First-principles data

- YAlO3 [Pmc21]: r²SCAN formation energy -3.57 eV per atom [experimental value: YAlO3 (perovskite, Pnma): formation enthalpy -1813.4 kJ/mol (298 K)]
- SrMgZn2Si2 [P-3m1]: r²SCAN formation energy -0.29 eV per atom
- Zr2PdAu3 [P4mm]: GGA-PBEsol formation energy -0.73 eV per atom
- TiPdCuIn [F-43m]: RPA@r2SCAN formation energy -0.43 eV per atom
- TaW3Ru2 [Cmm2]: PET-MAD-S 1.6 (machine-learned potential) formation energy 0.09 eV per atom
- antiperovskite Lu3InN [Pm-3m]: r²SCAN formation energy -1.15 eV per atom
- IrCuAl4 [C2/m]: HSE formation energy -0.46 eV per atom
- Hf2TiSnC4 [P3m1]: rSCAN formation energy -0.20 eV per atom
- ScIrRhSi2 [I-4m2]: r2SCAN-L formation energy -0.95 eV per atom
- Y4Te3S4 [C2/m]: GGA-PBEsol formation energy -1.76 eV per atom
- Mg2Sn2SSe3 [Pmm2]: GGA-PBEsol formation energy -0.82 eV per atom
- Nb3Ir [Pm-3n]: GGA-PBEsol formation energy -0.44 eV per atom
- Hf3Zr3As3P2N [Cm]: N12 formation energy -1.32 eV per atom
- La2Ir2Ni [Immm]: DFT-LDA (remark: doubtful: it includes the strain energy of another functional's geometry) formation energy -0.54 eV per atom
- ZrTaMo2 [Fm-3m]: SCAN+rVV10 formation energy -0.04 eV per atom
- NbSn2 [I4/mcm]: HSE formation energy -0.13 eV per atom